Simulation summary

HSEsol predicts that the (Al$_{\mathrm{Si}}$ + Li$_{\mathrm{i}}$) complex in alpha-quartz silica (space group P3$_{2}$21, #154) (in its lowest form at each charge) (remark: not checked against measurements) has a relaxation volume at charge +1, Fermi level at the top of the valence band of 13.4 Å^3 and a relaxation volume in charge state +1 with the Fermi level at the conduction band minimum of 30.1 Å^3.

DD-r2SCAN gives the (O$_{\mathrm{C}}$ + Ti$_{\mathrm{Si}}$) complex in 4H-silicon carbide (in its lowest form at each charge) (remark: the spin is unsure; not checked against measurements) a relaxation volume in charge state 0 of 6.0 Å^3, a slope of the defect formation energy versus biaxial strain in the (001) plane (tensile positive) for charge state 0 of -108 meV/%, a dE_f/dε for uniaxial stress ∥ [100] (ε > 0 in tension, q = 0, min. over orientations) of -70 meV/% and a highest slope of formation energy vs. tensile strain among defect orientations, uniaxial stress along [100], charge 0 of 10 meV/%.

DD-r2SCAN gives Hf on Al's site next to N on O's site in rhombohedral LaAlO3 (space group R-3c) (in its lowest form at each charge) (remark: rough, as the host's stress is far from linear; not checked against measurements) a relaxation volume in charge state 0 of 18.2 Å^3, a slope of the defect formation energy versus biaxial strain in the (001) plane (tensile positive) for charge state 0 of -391 meV/%, a dE_f/dε for uniaxial stress ∥ [100] (ε > 0 in tension, q = 0, min. over orientations) of -126 meV/% and a highest slope of formation energy vs. tensile strain among defect orientations, uniaxial stress along [100], charge 0 of -25 meV/%.

hybrid DFT (HSE06) gives the (Al$_{\mathrm{C}}$ + Be$_{\mathrm{C}}$) complex in cubic diamond (carbon) (in its lowest form at each charge) a relaxation volume at charge -1, Fermi level at the top of the valence band of 9.9 Å^3, a relaxation volume in charge state -1 with the Fermi level at the conduction band minimum of 9.0 Å^3, a gradient of formation energy against tensile biaxial strain, (001) plane, charge -1, p-type limit (E$_{F}$ at VBM) of -511 meV/%, a strain derivative of the defect formation energy for uniaxial stress along [110] (tensile strain positive), charge state -1, E$_{F}$ at the VBM, minimum over defect orientations of -363 meV/% and a max ∂E$_{form}$/∂ε for [110] uniaxial stress, tension positive, maximum taken over orientations, charge state q = -1, ε$_{F}$ = VBM of -143 meV/%.

hybrid DFT (HSE06) predicts that the (La$_{\mathrm{Ca}}$ + F$_{\mathrm{i}}$) complex in calcium fluoride (space group Fm$\bar{3}$m, #225) (in its lowest form at each charge) (remark: not checked against measurements) has a relaxation volume at charge +1, Fermi level at the top of the valence band of 16.8 Å^3 and a relaxation volume in charge state +1 with the Fermi level at the conduction band minimum of 29.0 Å^3.

DD-r2SCAN predicts that S$_{\mathrm{Ge}}$ in diamond-cubic germanium (in its lowest form at each charge) has a relaxation volume in charge state 0 of 3.2 Å^3, a slope of the defect formation energy versus biaxial strain in the (001) plane (tensile positive) for charge state 0 of -19 meV/%, a dE_f/dε for uniaxial stress ∥ [110] (ε > 0 in tension, q = 0, min. over orientations) of -53 meV/% and a highest slope of formation energy vs. tensile strain among defect orientations, uniaxial stress along [110], charge 0 of 34 meV/%.

hybrid DFT (HSE06) gives S$_{\mathrm{i}}$ in wurtzite beryllium oxide (space group P6$_{3}$mc, #186) (in the lowest form on its migration path) (remark: a rival form or path lies close; not checked against measurements) a relaxation volume at charge +2, Fermi level at the top of the valence band of 20.4 Å^3 and a relaxation volume in charge state +2 with the Fermi level at the conduction band minimum of 36.4 Å^3.

DFT (r2SCAN) gives C$_{\mathrm{i}}$ in tantalum diboride (space group P6/mmm, #191) (most stable site, C next to 2 B, host B displaced off the lattice sites) (remark: the real crystal is probably full of vacancies, unlike this ideal one; rough, from a coarse k-mesh) a relaxation volume of 12.7 Å^3.

DD-r2SCAN gives the (Al$_{\mathrm{Si}}$ + P$_{\mathrm{Si}}$) complex in zircon-type ZrSiO$_{4}$ (in its lowest form at each charge) (remark: not checked against measurements) a relaxation volume in charge state 0 of 2.7 Å^3, a slope of the defect formation energy versus biaxial strain in the (001) plane (tensile positive) for charge state 0 of -29 meV/% and a ∂E$_{form}$/∂ε for [100] uniaxial loading with free lateral relaxation, tensile strain positive, charge 0 of -14 meV/%.

DFT (r2SCAN) gives the (Sc$_{\mathrm{Hf}}$ + Sc$_{\mathrm{Hf}}$) complex in HZO (space group Pc, #7) (an ordered alloy, in its lowest form at each charge) (remark: not checked against measurements) a relaxation volume in charge state 0 of 3.8 Å^3, a slope of the defect formation energy versus biaxial strain in the (001) plane (tensile positive) for charge state 0 of 2 meV/% and a ∂E$_{form}$/∂ε for [100] uniaxial loading with free lateral relaxation, tensile strain positive, charge 0 of 52 meV/%.

DFT (r2SCAN) predicts that P$_{\mathrm{i}}$ migration in tantalum carbide (space group Fm$\bar{3}$m, #225) (at rest P takes a site of C and pushes that atom out, at the highest saddle for diffusion in three dimensions, P next to 2 C) (remark: rough, from a coarse k-mesh) has a relaxation volume of 20.8 Å^3.

hybrid DFT (HSE06) gives Ni$_{\mathrm{i}}$ in wurtzite zinc oxide (space group P6$_{3}$mc, #186) (in the lowest form on its migration path) (remark: a rival form or path lies close; not checked against measurements) a relaxation volume at charge +2, Fermi level at the top of the valence band of 11.7 Å^3 and a relaxation volume in charge state +2 with the Fermi level at the conduction band minimum of 16.8 Å^3.

DFT (r2SCAN) predicts that the (Sc$_{\mathrm{Ga}}$ + H$_{\mathrm{i}}$) complex in hexagonal gallium nitride (in its lowest form at each charge) (remark: not checked against measurements) has a relaxation volume at charge +1, Fermi level at the top of the valence band of 8.8 Å^3, a relaxation volume in charge state +1 with the Fermi level at the conduction band minimum of 14.6 Å^3, a gradient of formation energy against tensile biaxial strain, (001) plane, charge +1, p-type limit (E$_{F}$ at VBM) of -211 meV/%, a strain derivative of the defect formation energy for uniaxial stress along [100] (tensile strain positive), charge state +1, E$_{F}$ at the VBM, minimum over defect orientations of -88 meV/% and a max ∂E$_{form}$/∂ε for [100] uniaxial stress, tension positive, maximum taken over orientations, charge state q = +1, ε$_{F}$ = VBM of -63 meV/%.

hybrid DFT (HSE06) gives Pt$_{\mathrm{i}}$ in theta-alumina (in the lowest form on its migration path) (remark: a rival form or path lies close; not checked against measurements) a relaxation volume at charge +2, Fermi level at the top of the valence band of 24.3 Å^3 and a relaxation volume in charge state +2 with the Fermi level at the conduction band minimum of 38.8 Å^3.

DFT (r2SCAN) predicts that the (Sc$_{\mathrm{Mg}}$ + V$_{\mathrm{Mg}}$) complex in magnesium oxide (space group Fm$\bar{3}$m, #225) (in the lowest form on its migration path) (remark: not checked against measurements) has a relaxation volume at charge -1, Fermi level at the top of the valence band of 5.3 Å^3 and a relaxation volume in charge state -1 with the Fermi level at the conduction band minimum of -4.5 Å^3.

DFT (r2SCAN) predicts that the (S$_{\mathrm{O}}$ + Sn$_{\mathrm{Hf}}$) complex in monoclinic hafnium oxide (in its lowest form at each charge) (remark: not checked against measurements) has a relaxation volume at charge +2, Fermi level at the top of the valence band of 6.2 Å^3, a relaxation volume in charge state +2 with the Fermi level at the conduction band minimum of 7.9 Å^3, a gradient of formation energy against tensile biaxial strain, (001) plane, charge +2, p-type limit (E$_{F}$ at VBM) of -181 meV/% and a first derivative of the defect formation energy with respect to tensile strain, [100] uniaxial stress, q = +2, Fermi level pinned at the top of the valence band of 0 meV/%.